Computed values

According to r2SCAN, Hf$_{2}$Ti$_{3}$CN$_{4}$ (110) in I4mm (4.4 Å thick film) (remark: doubtful) has a density of states N(E) averaged over approximately E$_{F}$ ± 0.2 eV of 0.420 states/eV per atom.
At the LDA level, Ag$_{2}$Cu$_{7}$ (110) in I4/mmm (3.9 Å thick film) (remark: doubtful) shows a density of states N(E) averaged over approximately E$_{F}$ ± 0.2 eV of 0.314 states/eV per atom.
According to HSE12s, a (110) film of Sc$_{4}$RhGa$_{3}$ (approx. thickness 9 Å, Sn instead of the outermost Ga) has a density of states N(E) averaged over approximately E$_{F}$ ± 0.2 eV of 0.642 states/eV per atom.
According to HSEsol, Pd2AsTe in P-6m2 has a density of states N(E) averaged over approximately E$_{F}$ ± 0.2 eV of 0.455 states/eV per atom.
According to r²SCAN+SOC, W$_{5}$Mo (110) in C2/m (6.0 Å thick film) has a density of states N(E) averaged over approximately E$_{F}$ ± 0.2 eV of 0.883 states/eV per atom.
At the r2SCAN level, MgIrO$_{4}$ (001) in P2$_{1}$/c (10.0 Å thick film) shows a density of states N(E) averaged over approximately E$_{F}$ ± 0.2 eV of 0.681 states/eV per atom.
At the HSE06 level, the (11-20) surface of NiTe in R3m (20.7 Å film) shows a density of states N(E) averaged over approximately E$_{F}$ ± 0.2 eV of 0.284 states/eV per atom.
At the HSE03 level, MnCo$_{3}$B$_{2}$ (110) in Fmm2 (3.6 Å thick film) shows a density of states N(E) averaged over approximately E$_{F}$ ± 0.2 eV of 0.341 states/eV per atom, a spin polarization near the Fermi level of -0.74 % and a largest single-site spin moment (m$_{max}$) of 3.995 μB.
According to r2SCAN, YPt$_{3}$As (100) in I4mm (6.0 Å thick film) has a density of states N(E) averaged over approximately E$_{F}$ ± 0.2 eV of 0.479 states/eV per atom.
At the vdW-DF3-opt2 level, Ni$_{2}$AuIn$_{2}$ (100) in P4/mbm (6.9 Å thick film) shows a density of states N(E) averaged over approximately E$_{F}$ ± 0.2 eV of 0.665 states/eV per atom.
According to MS1, the (100) surface of MnFe2Pt in I4/mmm (7.2 Å film) (remark: not the ground state) has a density of states N(E) averaged over approximately E$_{F}$ ± 0.2 eV of 0.791 states/eV per atom, a spin polarization near the Fermi level of -25.27 % and a largest single-site spin moment (m$_{max}$) of 4.093 μB.
At the r2SCAN level, Ni$_{4}$Cu$_{5}$ (101) in I4/mmm (9.5 Å thick film) shows a density of states N(E) averaged over approximately E$_{F}$ ± 0.2 eV of 0.763 states/eV per atom, a spin polarization near the Fermi level of -52.54 % and a largest single-site spin moment (m$_{max}$) of 0.755 μB.
At the r2SCAN level, Pt$_{4}$Cu$_{3}$Al (100) in C2/m (3.9 Å thick film) shows a density of states N(E) averaged over approximately E$_{F}$ ± 0.2 eV of 0.430 states/eV per atom.
According to vdW-DF, CsRh2As2 in I4/mmm has a density of states N(E) averaged over approximately E$_{F}$ ± 0.2 eV of 0.349 states/eV per atom.
According to r2SCAN, the (001) surface of WPtAu in P4/nmm (12.3 Å film) has a density of states N(E) averaged over approximately E$_{F}$ ± 0.2 eV of 0.336 states/eV per atom.
According to PBEsol, Fe$_{2}$PtNi$_{4}$ in Cm has a density of states N(E) averaged over approximately E$_{F}$ ± 0.2 eV of 1.031 states/eV per atom, a spin polarization near the Fermi level of -61.66 % and a largest single-site spin moment (m$_{max}$) of 2.793 μB.